Within r2SCAN molecular dynamics, the recoil ejection of H from the surface of Ru(0001), with a full layer of H in fcc hollows (kick along the outward normal to the H atom, which has 3 H-Ru bonds to the surface and is outermost, 1.01 nm² cell at 0 K, one trajectory after a recoil of 2.982 eV) is found to have a normal component of the H kinetic energy after 2.33 fs of 2.39 eV, a normal component of the H kinetic energy after 5.17 fs of 1.27 eV, a normal component of the H kinetic energy after 9.47 fs of 0.47 eV and a normal component of the H kinetic energy after 14.95 fs of 0.24 eV.

The recoil ejection of H from the surface of amorphous SiO2 with 2.1 OSiMe3 and 2.1 OH per nm² (one trajectory with 4.964 eV imparted along the outward normal to the topmost atom, H, held to the surface by 1 H-C bond, 1.45 nm² surface cell at 0 K) was studied in r2SCAN molecular dynamics (remark: a learned potential made the glass), where its normal component of the H kinetic energy after 1.86 fs equals 3.26 eV, its normal component of the H kinetic energy after 4.44 fs equals 1.19 eV, its normal component of the H kinetic energy after 8.74 fs equals 0.34 eV, its normal component of the H kinetic energy after 20 fs equals 0.04 eV and its normal component of the H kinetic energy after 42.08 fs equals 0.03 eV.

The recoil ejection of H from the surface of initially bare Mo(110), then modified (added H: 4.8 per nm²) (kick along the outward normal to the H atom, which has 3 H-Mo bonds to the surface and is outermost, 0.84 nm² cell at 0 K, one trajectory after a recoil of 3.246 eV) was studied in r2SCAN molecular dynamics, where its normal component of the H kinetic energy after 2.22 fs equals 2.74 eV, its normal component of the H kinetic energy after 4.79 fs equals 1.73 eV, its normal component of the H kinetic energy after 7.56 fs equals 0.93 eV, its normal component of the H kinetic energy after 12.47 fs equals 0.39 eV and its normal component of the H kinetic energy after 19.79 fs equals 0.19 eV.